{"compound": "Si3H8* + Br* → SiH3SiH2SiH2* + HBr* on Si-terminated tetragonal WSi2(112) at a precoverage of 6.4 Br/nm²", "system": "slab area 1.24 × 10⁻¹⁴ cm² per cell", "method": "optB88-vdW//rev-vdW-DF2", "remark": "the same calculation in rev-vdW-DF2 missed its lab check on clean surfaces' barriers; the surface itself rearranges; the layer rearranges into a lower form than its reference; the layer has a lower arrangement that the search missed; the barrier may be too high, as the path starts above the reactants' lowest state; the layer rearranges into a higher form than its reference, and a lower one may exist", "reverse reaction barrier with respect to separately adsorbed products [eV]": 0.80}